Computed values

Compound	Symmetry	Theory	Iron 3d density of states at the Fermi energy per eV per iron atom	Cobalt 3d density of states at the Fermi energy per eV per cobalt atom	Silicon 3p density of states at the Fermi energy per eV per silicon atom
CoFeSi2	Cm	r²SCAN	0.84	0.48	0.074